Simulation summary

compound, system, functional, remark, result
TiN(100) (clean surface), "reaction Ru(chd)(CO)3 → C9H7O3Ru* + H* (by C-H scission, on the surface's metal atoms; Ru(chd)(CO)3 = tricarbonyl(1,3-cyclohexadiene)ruthenium) at a full inhibitor layer of butylphosphonic acid (bound by BuPO3H2 → PC4H10O3* + ½ H2; 5.6 per nm²), less one molecule per cell,, 1.78 nm² surface unit cell", rev-vdW-DF2//r²SCAN+rVV10, "not checked against measurements; from a constrained structure, not a true saddle", "transition-state energy (relative to the separated reactants) 3.40 eV; activation barrier (from the adsorbed state) 3.87 eV; shift of the transition-state energy by the inhibitor (inhibited less uninhibited surface, each at its best site) 3.26 eV"
amorphous Al2O3 with 7.2 OH per nm², "reaction [C4H10N]* + MoO2Cl2 → Cl* + [C4H10N]MoO2Cl* at a full inhibitor layer of butylamine (bound by BuNH2 + OH* → C4H10N* + H2O; 3.6 per nm²), less one molecule per cell,, 1.11 nm² cell", optB88-vdW//r²SCAN+rVV10, not checked against measurements; an unconfirmed saddle; one patch of a glass that a learned potential made; other bonds change too; the slab has a lower form, transition-state energy (relative to the separated reactants) -0.08 eV; activation barrier (from the adsorbed state) 1.16 eV
clean W(110), "reaction [C5H4N]* + Ru(EtCp)2 → EtCp* + [C5H4N]Ru(EtCp)* (Ru(EtCp)2 = bis(ethylcyclopentadienyl)ruthenium) at a full inhibitor layer of pyridine (bound by pyridine → C5H4N* + ½ H2; 4.7 per nm²), less one molecule per cell,, 1.48 nm² surface unit cell", r²SCAN+rVV10, "not checked against measurements; from a constrained structure, not a true saddle", transition-state energy (relative to the separated reactants) 2.30 eV; activation barrier (from the adsorbed state) 3.60 eV
amorphous SiO2 slab bearing 4.1 surface Si-CH3 groups per nm², "reaction RuO4 → RuO4* (with its Ru=O added across a bond of the surface's Si, which opens), 1.45 nm² surface unit cell", r²SCAN+rVV10, this method missed its lab check on barriers; may include the release of crowding strain; one patch of a glass that a learned potential made; the slab may have a lower form, transition-state energy (relative to the separated reactants) 1.31 eV
amorphous HfO2 film surface with an areal OH density of 6.7/nm², "reaction O-H* + HfCp(NMe2)3 → O-Hf(C5H5)(NMe2)2* + HNMe2 (HfCp(NMe2)3 = (cyclopentadienyl)tris(dimethylamido)hafnium) at a full inhibitor layer of bis(dimethylamino)dimethylsilane (bound by SiMe2(NMe2)2 + H* → SiC4H12N* + C2H7N; 1.7 per nm²), 1.19 nm² surface unit cell", HSE06-D3(BJ)//r²SCAN+rVV10, not checked against measurements; one patch of a glass that a learned potential made, "transition-state energy (relative to the separated reactants) 1.09 eV; activation barrier (from the adsorbed state) 1.99 eV; shift of the transition-state energy by the inhibitor (inhibited less uninhibited surface, each at its best site) 2.84 eV"
bare C54 TiSi2(001) surface, "reaction MoO2Cl2 → MoOCl2* + O* at a full inhibitor layer of aniline (bound by aniline → C6H6N* + H*; 4.5 per nm²), 1.57 nm² surface unit cell", r²SCAN+rVV10, not checked against measurements; the slab has a lower form; the top may be a constrained point on the way into the layer, "transition-state energy (relative to the separated reactants) 0.75 eV; shift of the transition-state energy by the inhibitor (inhibited less uninhibited surface, each at its best site) 6.08 eV"
clean Ru(0001), "reaction HfCp(NMe2)3 → Hf(C5H5)(NMe2)2* + NMe2* (HfCp(NMe2)3 = (cyclopentadienyl)tris(dimethylamido)hafnium) at a full inhibitor layer of (dimethylamino)trimethylsilane (bound by SiMe3(NMe2) → SiC5H14N* + ½ H2; 1.9 per nm²), 1.57 nm² surface unit cell", r²SCAN+rVV10, "not checked against measurements; from a constrained structure, not a true saddle; the inhibitors move aside, over an unknown barrier", "transition-state energy (relative to the separated reactants) 1.49 eV; activation barrier (from the adsorbed state) 1.74 eV; shift of the transition-state energy by the inhibitor (inhibited less uninhibited surface, each at its best site) 3.97 eV"
amorphous SiO2 with one OH group to six Si (modelled as Si36O75H6), "reaction Si-O + HCl → Si-Cl + H-O of one molecule with one Si-O bond, mean over 3 typical bonds", r²SCAN on r²SCAN+rVV10 geometries, "barely checked against measurements; the glass is a bond-switching model; probably about 0.2 eV too low, to judge by coupled cluster on molecules; at some sites the attacked bond doesn't fully break; at some sites it includes a lasting rearrangement of the glass", transition-state energy (relative to the free gas and the empty glass) 1.91 eV
clean Cu(111), "reaction MoCl5 → MoCl4* + Cl* at a full inhibitor layer of 3-hexyne (bound by hexyne → C6H9* + ½ H2; 2.7 per nm²), 1.48 nm² surface unit cell", rev-vdW-DF2//r²SCAN+rVV10, "not checked against measurements; from a constrained structure, not a true saddle; the inhibitors move aside, over an unknown barrier", "transition-state energy (relative to the separated reactants) -1.64 eV; shift of the transition-state energy by the inhibitor (inhibited less uninhibited surface, each at its best site) 0.75 eV"
"amorphous Si3N4 with 4.3 NH2 and 4.3 NH per nm², carrying the product of Mo(cht)(CO)3 → Mo(cht)(CO)2* + CO", "reaction Mo(cht)(CO)2* + H2 → MoH(cht)(CO)2* + H* (with that H on an atom that held the fragment), 1.16 nm² cell", HSE06-D3(BJ)//r²SCAN+rVV10, not checked against measurements; a lower path may exist; its edge-sharing tetrahedra may be unusually reactive; one patch of a glass that a learned potential made; the reference surface relaxed to a lower form; the slab has a lower form, transition-state energy (relative to the separated reactants) 0.98 eV
amorphous Hf2Si2O5N2 network, "reaction Si-O + H2O → Si-OH + H-O of one molecule with one Si-O bond, one typical bond, r = 1.59 Å, θ(Si–O–Si) = 171°, nearest neighbors of attacked Si: 3 O and 1 N, of leaving O: 2 Si", r²SCAN+rVV10, "barely checked against measurements; a learned potential made the glass; other bonds change too; probably about 0.2 eV too low, to judge by coupled cluster on molecules; the search is unsure in glasses with a metal; the highest of 2 saddles; the attacked bond doesn't fully break; a higher saddle may lie on the way", transition-state energy (relative to the free gas and the empty glass) 0.98 eV
clean Mo(110), "reaction [O]* + MoCl5 → Cl* + [O]MoCl4* at a full inhibitor layer of pivalic acid (bound by tBuCOOH → C5H9O* + O* + ½ H2; 2.6 per nm²), 1.54 nm² surface unit cell", rev-vdW-DF2//r²SCAN+rVV10, "not checked against measurements; from a constrained structure, not a true saddle; the top may be a constrained point on the way into the layer", transition-state energy (relative to the separated reactants) -0.35 eV